When a surface Al atom (bonded to 5 O, and to N of the adsorbate; 1.9 Å below the adsorbate-free surface's top heavy atom) beside intact adsorbed 1,2,4-triazole on am-Al$_{2}$O$_{3}$ with a surface OH concentration of 7.2 per nm² (adsorbed at a surface density of 0.90 × 10¹⁴ per cm²) is calculated with r²SCAN+rVV10 (remark: one small patch, and a learned potential made the glass; the surface is metastable, as it has a lower form), the d$_{min}$(Al–O) is 1.82 Å, the d$_{max}$(Al–O) is 2.14 Å and the Al(surface)-N(adsorbate) bond distance is 2.02 Å.